Ti4SiN3 [No. 164] by isotropic Eliashberg theory in r²SCAN -> r2SCAN superconducting transition temperature from isotropic Eliashberg theory 4.2 K
TiMo2C2 [No. 166] by isotropic Eliashberg theory in r²SCAN -> r2SCAN superconducting transition temperature from isotropic Eliashberg theory 12.8 K
ScMoBC [No. 63] by isotropic Eliashberg theory in r²SCAN -> r2SCAN superconducting transition temperature from isotropic Eliashberg theory 0.0 K
Zr3Mo3SiC5 [No. 160] by isotropic Eliashberg theory in r²SCAN -> r2SCAN superconducting transition temperature from isotropic Eliashberg theory 5.3 K
Mg2AgB3 [No. 63] by isotropic Eliashberg theory in r²SCAN -> r2SCAN superconducting transition temperature from isotropic Eliashberg theory 0.6 K
Ti4TaS5 [No. 187] by isotropic Eliashberg theory in r²SCAN -> r2SCAN superconducting transition temperature from isotropic Eliashberg theory 0.0 K
Zr2H3Se [No. 164] by isotropic Eliashberg theory in r²SCAN -> r2SCAN superconducting transition temperature from isotropic Eliashberg theory 0.0 K
Ti2Nb3MoC6 [C2/m] by isotropic Eliashberg theory in r²SCAN -> r2SCAN superconducting transition temperature from isotropic Eliashberg theory 14.9 K
Ti2VAl5B16 [No. 191] by isotropic Eliashberg theory in r²SCAN -> r2SCAN superconducting transition temperature from isotropic Eliashberg theory 0.2 K
Pr4As3 [No. 220] by isotropic Eliashberg theory in r²SCAN -> r2SCAN superconducting transition temperature from isotropic Eliashberg theory 6.2 K
Cr2BeSiB2 [No. 38] by isotropic Eliashberg theory in r²SCAN -> r2SCAN superconducting transition temperature from isotropic Eliashberg theory 0.0 K
TiPt6Sn [No. 139] by isotropic Eliashberg theory in r²SCAN -> r2SCAN superconducting transition temperature from isotropic Eliashberg theory 0.0 K